Calculated properties

[DFT-r2SCAN] ordered Rb0.5Na0.5AlSi [P4mm]: ⟨V_Bader⟩(Rb) = 31.9 Å³, ⟨V_Bader⟩(Na) = 11.9 Å³, ⟨V_Bader⟩(Al) = 8.9 Å³, ⟨V_Bader⟩(Si) = 44.6 Å³
[r2SCAN+rVV10] LaTaS4 (lanthanum tantalum sulfide) [I41/amd]: ⟨V_Bader⟩(La) = 20.7 Å³, ⟨V_Bader⟩(Ta) = 14.7 Å³, ⟨V_Bader⟩(S) = 33.2 Å³
[DFT-r2SCAN] K2TlScF6 (potassium thallium scandium fluoride) [R-3]: ⟨V_Bader⟩(K) = 20.8 Å³, ⟨V_Bader⟩(Tl) = 30.6 Å³, ⟨V_Bader⟩(Sc) = 8.1 Å³, ⟨V_Bader⟩(F) = 17.3 Å³
[DFT-r2SCAN] CeCuAsH [P-3m1]: ⟨V_Bader⟩(Ce) = 20.2 Å³, ⟨V_Bader⟩(Cu) = 14.2 Å³, ⟨V_Bader⟩(As) = 24.6 Å³, ⟨V_Bader⟩(H) = 6.2 Å³
[r2SCAN+rVV10] MnAu2(CN)8·8H2O [P-1]: ⟨V_Bader⟩(Mn) = 9.9 Å³, ⟨V_Bader⟩(Au) = 20.1 Å³, ⟨V_Bader⟩(C) = 11.6 Å³, ⟨V_Bader⟩(O) = 18.8 Å³, ⟨V_Bader⟩(N) = 22.1 Å³, ⟨V_Bader⟩(H) = 1.8 Å³
[DFT-r2SCAN] MgZr2Sn intermetallic [P4/mmm]: ⟨V_Bader⟩(Mg) = 6.6 Å³, ⟨V_Bader⟩(Zr) = 22.3 Å³, ⟨V_Bader⟩(Sn) = 35.0 Å³
[DFT-r2SCAN] La4GeSiN [Cmcm]: ⟨V_Bader⟩(La) = 24.6 Å³, ⟨V_Bader⟩(Ge) = 40.6 Å³, ⟨V_Bader⟩(Si) = 40.0 Å³, ⟨V_Bader⟩(N) = 14.8 Å³
[r2SCAN+rVV10] TlSnIF2 [P21/m]: ⟨V_Bader⟩(Tl) = 29.3 Å³, ⟨V_Bader⟩(Sn) = 25.0 Å³, ⟨V_Bader⟩(I) = 47.1 Å³, ⟨V_Bader⟩(F) = 15.0 Å³
[r2SCAN+rVV10] C9H6N12S4Zn4 [R3m]: ⟨V_Bader⟩(Zn) = 11.9 Å³, ⟨V_Bader⟩(C) = 9.1 Å³, ⟨V_Bader⟩(N) = 14.9 Å³, ⟨V_Bader⟩(H) = 5.2 Å³, ⟨V_Bader⟩(S) = 28.6 Å³
[DFT-r2SCAN] Y6Al2CN [Fm-3m]: ⟨V_Bader⟩(Y) = 17.4 Å³, ⟨V_Bader⟩(Al) = 42.8 Å³, ⟨V_Bader⟩(C) = 18.9 Å³, ⟨V_Bader⟩(N) = 16.0 Å³
[DFT-r2SCAN] EuPd(IO3)4 [P1]: ⟨V_Bader⟩(Eu) = 17.7 Å³, ⟨V_Bader⟩(Pd) = 18.9 Å³, ⟨V_Bader⟩(I) = 16.7 Å³, ⟨V_Bader⟩(O) = 15.3 Å³
[DFT-r2SCAN] Pd4Cu2Au3 intermetallic [C2/m]: ⟨V_Bader⟩(Pd) = 15.3 Å³, ⟨V_Bader⟩(Cu) = 11.3 Å³, ⟨V_Bader⟩(Au) = 17.3 Å³
[DFT-r2SCAN] Y4Fe2InGe4 (yttrium iron indium germanide) [C2/m]: ⟨V_Bader⟩(Y) = 16.1 Å³, ⟨V_Bader⟩(Fe) = 15.4 Å³, ⟨V_Bader⟩(In) = 28.1 Å³, ⟨V_Bader⟩(Ge) = 25.4 Å³
[DFT-r2SCAN] Nb5V5Si6 (niobium vanadium silicide) [Pm]: ⟨V_Bader⟩(Nb) = 15.3 Å³, ⟨V_Bader⟩(V) = 10.5 Å³, ⟨V_Bader⟩(Si) = 17.0 Å³
[DFT-r2SCAN] ZrTa2Sn intermetallic [Cmcm]: ⟨V_Bader⟩(Zr) = 17.0 Å³, ⟨V_Bader⟩(Ta) = 18.6 Å³, ⟨V_Bader⟩(Sn) = 27.7 Å³
[r2SCAN+rVV10] ZnIn2Se2S2 [C2]: ⟨V_Bader⟩(Zn) = 14.1 Å³, ⟨V_Bader⟩(In) = 19.7 Å³, ⟨V_Bader⟩(Se) = 32.2 Å³, ⟨V_Bader⟩(S) = 29.5 Å³
[DFT-r2SCAN] Pt2RhIn intermetallic [I-4m2]: ⟨V_Bader⟩(Pt) = 17.6 Å³, ⟨V_Bader⟩(Rh) = 15.3 Å³, ⟨V_Bader⟩(In) = 13.2 Å³
[r2SCAN+U] KFe(HPO3)2 [P63mc]: ⟨V_Bader⟩(K) = 20.1 Å³, ⟨V_Bader⟩(Fe) = 7.4 Å³, ⟨V_Bader⟩(H) = 8.4 Å³, ⟨V_Bader⟩(P) = 3.6 Å³, ⟨V_Bader⟩(O) = 15.8 Å³
[DFT-r2SCAN] Zr4VFe5 intermetallic [P4/mmm]: ⟨V_Bader⟩(Zr) = 14.5 Å³, ⟨V_Bader⟩(V) = 12.2 Å³, ⟨V_Bader⟩(Fe) = 17.6 Å³
[DFT-r2SCAN] Ti2ZnSn intermetallic [I4/mmm]: ⟨V_Bader⟩(Ti) = 12.8 Å³, ⟨V_Bader⟩(Zn) = 17.6 Å³, ⟨V_Bader⟩(Sn) = 24.8 Å³
[r2SCAN+rVV10] C9H6N2OS2 [P-1]: ⟨V_Bader⟩(C) = 9.6 Å³, ⟨V_Bader⟩(H) = 5.8 Å³, ⟨V_Bader⟩(O) = 17.2 Å³, ⟨V_Bader⟩(N) = 14.0 Å³, ⟨V_Bader⟩(S) = 27.0 Å³
[r2SCAN+rVV10] AmIBr [Pnma]: ⟨V_Bader⟩(Am) = 23.8 Å³, ⟨V_Bader⟩(I) = 40.5 Å³, ⟨V_Bader⟩(Br) = 30.1 Å³
[r2SCAN+rVV10] Hg(AsF6)Br [P1]: ⟨V_Bader⟩(Hg) = 21.2 Å³, ⟨V_Bader⟩(As) = 5.0 Å³, ⟨V_Bader⟩(Br) = 31.7 Å³, ⟨V_Bader⟩(F) = 14.2 Å³
[r2SCAN+rVV10] Si2Se [Cmcm]: ⟨V_Bader⟩(Si) = 17.1 Å³, ⟨V_Bader⟩(Se) = 34.3 Å³